{"formula": "KAgC2", "sg": "P42/mmc", "xc": "DFT-HSE06", "calculated direct band gap [eV]": 3.581}
{"formula": "cubic BaAsO3", "sg": "Fm-3m", "xc": "DFT-PBEsol", "calculated direct band gap [eV]": 1.548}
{"formula": "monoclinic AuBiTe", "sg": "C2/c", "case": "under biaxial strain of +2.4% in the (001) plane, other dimensions fixed", "xc": "PBEsol0", "calculated direct band gap [eV]": 1.367, "strain energy [meV atom⁻¹]": 8.860, "mean biaxial stress (tension positive) [GPa]": 1.924}
{"formula": "triclinic CH3N3O2Se", "sg": "P-1", "case": "at 4 gigapascals", "xc": "HSE06+D3(BJ)", "calculated direct band gap [eV]": 5.000}
{"formula": "rhombohedral InGa6As6Sb", "sg": "R3m", "xc": "SOGGA11-X", "calculated direct band gap [eV]": 1.867}
{"formula": "orthorhombic Ba4Au2BiP", "sg": "Pmmm", "xc": "DFT-HSE06", "calculated direct band gap [eV]": 0.678}
{"formula": "monoclinic ZnN6", "sg": "C2", "case": "at 2 gigapascals", "xc": "TPSSh", "calculated direct band gap [eV]": 4.199, "median energy of optical transitions [eV]": 6.791}
{"formula": "rhombohedral LaFAt2", "sg": "R3m", "xc": "rev-vdW-DF2", "calculated direct band gap [eV]": 1.994}
{"formula": "cubic Rb2LiNF6", "sg": "Fm-3m", "xc": "DFT-r2SCAN", "calculated direct band gap [eV]": 3.293}
{"formula": "triclinic C10H14O4Pt", "sg": "P-1", "case": "-1.6% (001) biaxial strain", "xc": "HSE06+D3", "calculated direct band gap [eV]": 3.660, "strain energy [meV atom⁻¹]": 0.851, "mean biaxial stress (tension positive) [GPa]": -0.551}
{"formula": "triclinic CdMgZn3O5", "sg": "P1", "case": "uniaxial strain ∥ [010]: -1.2%", "xc": "vdW-DF-cx", "calculated direct band gap [eV]": 0.908}
{"formula": "C5H5ClIAs", "sg": "P21/m", "case": "at 2 GPa", "xc": "DD-RSH-CAM", "calculated direct band gap [eV]": 3.950}